DFT results

We ran optB88-vdW on orthorhombic NaLi3S4 (space group C222) (remark: doubtful: the cell and its end members may not have kept one structure) and found that its alloy formation enthalpy from the I4/mmm parent compounds LiS and NaS is 13.00 meV per atom.
When tetragonal NaLiS2 (space group I-4m2) is calculated with PBEsol, the alloy formation enthalpy from the I4/mmm parent compounds LiS and NaS is 55.32 meV per atom.
When orthorhombic Na3LiS4 (space group C222) is calculated with optB88-vdW, the alloy formation enthalpy from the I4/mmm parent compounds LiS and NaS is 10.08 meV per atom.